{"compound": "B2 LiAg", "method": "PBEsol", "phonon-limited resistivity at 300 K along the best direction [μΩ cm]": 7.23, "ratio of the highest to the lowest resistivity by direction": 1.00, "phonon-limited resistivity at 77 K by Ziman's formula [μΩ cm]": 1.39, "rise of the phonon-limited resistivity with temperature at 300 K [% per K]": 0.36, "Drude lifetime of the electrons at 300 K [fs]": 11.4, "plasma energy in PBEsol [eV]": 7.69}
{"compound": "K2Sn2Ge2O7", "space_group": "P-3m1", "method": "HSE06", "computed least direct gap [eV]": 4.06}